DFT results

* monoclinic Hg2Cd2TeSe3 [C2, #5], neutral Hg vacancy (V_{Hg}), Hg-rich conditions: r2SCAN+rVV10 E_f 1.84 eV
* PrAg3Se3 [P-31m], neutral Ag vacancy, Ag-rich: r2SCAN+rVV10 E_f 0.68 eV
* triclinic RhZr24O47 [P1, #1], neutral O vacancy (V_{O}), O-rich conditions: PBEsol E_f 4.18 eV
* orthorhombic Ca(N3)2 [Fddd, #70], neutral N vacancy (V_{N}), N-rich conditions: r2SCAN E_f 0.64 eV
* Be13C5N2 [P4/mmm], neutral N vacancy, N-rich: r2SCAN E_f 5.37 eV
* spinel Y2CdSe4, neutral Se vacancy (V_{Se}), Se-rich conditions: r2SCAN+rVV10 E_f 3.66 eV
* tetragonal TaO(AsO4) [P4_12_12, #92], neutral O vacancy (V_{O}), O-rich conditions: r2SCAN E_f 2.35 eV
* stibnite-type Bi2S3, neutral Bi vacancy (V_{Bi}), Bi-rich conditions: r2SCAN+rVV10 E_f 2.99 eV
* monoclinic GeAs2O7 [P2_1, #4], neutral O vacancy (V_{O}), O-rich conditions: r2SCAN E_f 2.00 eV
* rhombohedral BiSc(BO3)2 [R-3, #148], neutral O vacancy (V_{O}), O-rich conditions: r2SCAN E_f 5.99 eV
* half-Heusler HfNiSn, neutral Ni vacancy (V_{Ni}), Ni-rich conditions: r2SCANh E_f 2.46 eV
* Zr13Nb3N16 [P-6m2], neutral N vacancy, N-rich: r2SCAN E_f 2.56 eV